First-principles data

According to r²SCAN, As impurity at the coincidence-matched Cu(111)/Ta(110) (bcc) heterointerface (A = 0.78 nm² per solute, coincidence lattice of 14:10 surface meshes, azimuthal rotation 10.2°, Ta strained by 3.1% and -2.7%) (remark: this method missed its lab check; an idealized interface, with no sites tried inside the Ta; the conductor would break within itself first) has a solute-induced change in the work of separation per solute atom in the Rice-Wang model, solute on the Ta side after fracture (negative = embrittling) of -1.91 eV and a Δ(2γ_int), solute on the Ta fracture surface of -0.39 J/m^2.
At the optB88-vdW//rev-vdW-DF2 level, SiH$_3$ on Co/Si-terminated CoSi(100) with 0.6 iPr-dad nm⁻² preadsorbed (1.56 nm² cell, iPr-dad: 1,4-diisopropyl-1,4-diazabutadiene) (remark: the same calculation in rev-vdW-DF2 missed its lab check on clean surfaces; the clean surface's cell may differ in width) shows a change in adsorption energy relative to the clean surface (positive = weaker binding) of -0.18 eV.